First-principles data

With r2SCAN, we obtain for an O atom (neighbours Ga at 1.85 Å (which has 4 O), In at 2.11 Å (5 O), In at 2.21 Å (6 O); 2.43 Å from the defect) at interstitial H (charge 0; as H on metal; nearest metals Zn at 1.7 Å, In at 2.1 Å, Ga at 2.7 Å, Zn at 2.8 Å and Ga at 3.0 Å) in amorphous InGaZnO4 generated with a cooling rate of 270 K/ps (remark: a learned potential made the glass; the structure isn't a minimum in HSE06; this form is never the stable one in HSE06) a contact hyperfine parameter for O-17 of -24.9 MHz, a smallest-magnitude principal component of the oxygen-17 hyperfine interaction of 1.8 MHz, an intermediate-magnitude principal value of the ¹⁷O hyperfine tensor of 2.1 MHz and a largest-magnitude ¹⁷O A-tensor principal component of -78.6 MHz.